First-principles data

Ge(110) surface with each topmost Ge atom bonded to one H atom, etch step (*Ge)(*GeH)2GeH + HBr(g) → (*Ge)(*GeH)2GeBr + H2(g) (HBr replacing H), 1.36 nm² slab model; r2SCAN+rVV10 (remark: its k-points omit Γ, so the gap may be too wide); E_HOMO (slab, before reaction, vs. vacuum): -4.97 eV; slab LUMO energy vs. vacuum before the reaction step: -2.84 eV; highest occupied energy level of the slab relative to vacuum after the reaction step and removal of any gaseous product: -5.21 eV
Si(111), with one H on each top Si atom, etch step (*Si)SiHCl2 + HCl(g) → *SiH + SiHCl3(g) (HCl breaking the last Si-Si back bond), 1.15 nm² cell; r2SCAN+rVV10 (remark: its k-points omit Γ, so the gap may be too wide); E_HOMO (slab, before reaction, vs. vacuum): -5.31 eV; slab LUMO energy vs. vacuum before the reaction step: -3.88 eV; highest occupied energy level of the slab relative to vacuum after the reaction step and removal of any gaseous product: -5.05 eV
β-phase Si₃N₄(0001) at coverages of 6.0 NH₂ nm⁻² and 6.0 NH nm⁻², reaction N-SiH2(NEt2)* + N → N-SiH2(NEtCHMe)* + NH (hydrogen abstraction by a radical; following N-H* + SiH2(NEt2)2 → N-SiH2(NEt2)* + HNEt2; the grafted Si is bonded to one NH of the surface), lateral cell size 1.50 nm²; r2SCAN+rVV10; pre-reaction HOMO level of the slab relative to E_vac: -4.36 eV; energy of the slab's lowest unoccupied state relative to the vacuum level before reaction: -0.57 eV; surface-normal dipole of the simulation cell at the TS minus that of the surface before reaction (positive outwards): -0.52 e Å
Si0.5Ge0.5(100)-(2×1), with one H on each dimer atom, after replacing 4.9 H per nm² by Cl, 1.23 nm² cell; r2SCAN+rVV10 (remark: one random arrangement of the alloy; this method missed its lab check on level shifts); highest occupied state of the slab relative to the vacuum level: -6.00 eV; LUMO level of the slab relative to vacuum: -4.68 eV